First-principles data

r2SCAN on r2SCAN+rVV10 geometries gives an N atom (in C9H24HfN3; bonded to 2 C and Hf, and to Si of the surface; N-C 1.45 to 1.49 Å, N-Hf 2.28 Å, N-surface Si 1.81 Å) of the adsorbed product of the step Hf(NEtMe)4 → Hf(NEtMe)3* + NEtMe* on clean β-Si3N4(0001) surface (adsorbed at a surface density of 0.67 × 10¹⁴ per cm²) (remark: the surface is metastable, as it has a lower form; the product may have lower forms) an initial-state Bader charge of N (no core hole) of -1.49 e, a net Bader charge of the core-ionized nitrogen atom, core-hole charge included of -1.32 e and a Bader electrons gained by the adsorbate upon core-hole creation (overestimates the charge transfer) of 0.21.
r²SCAN predicts that molybdenum on the aluminum site in wurtzite AlN (P63mc, No. 186) (net charge +3 e) has a mean Bader charge per atom for 4 N atoms lying 1.9 Å from the defect center of -1.85 e, a q_Bader(N) for one atom 3.0 Å from the defect center of -2.38 e, a mean Bader charge per atom for 3 Al atoms lying 3.1 Å from the defect center of 2.40 e and a mean Bader charge per atom for 7 Al atoms lying 3.2 Å from the defect center of 2.40 e.